| Crystal | Space group | Case | Functional | Result | lab value |
|---|---|---|---|---|---|
| PbRuTeO6 | P312 | -2% biaxial strain in the (0001) plane | r2SCAN meta-GGA | magnetization M 0.22 μ_B/atom | - |
| ordered Cs$_{0.5}$Rb$_{0.5}$AuBrF$_{2}$ | Cm, monoclinic | - | DFT (PBEsol) | G$_{Hill}$ 3.14 GPa; Hill Young's modulus E$_{H}$ 8.41 GPa; Poisson's ratio (Voigt–Reuss–Hill average) 0.337; polycrystalline longitudinal elastic wave velocity v$_{l}$ 1.576 km s⁻¹; speed of sound (shear waves, polycrystal) 0.782 km s⁻¹; Debye temperature from elastic constants 86.68 K | - |
| MnCoSi$_{4}$ | P4/mmm, tetragonal | on the lattice of MnOsSi4 | r2SCAN meta-GGA | mean density of states in a window of roughly ±0.2 eV centred on E$_{F}$ 0.627 states/eV per atom | - |
| SiSe$_{2}$ | P$\bar{3}$m1, trigonal | - | HSE06+D3(BJ) | computed band gap 1.04 eV | SiSe2 (phase not stated): band gap 2.4 eV |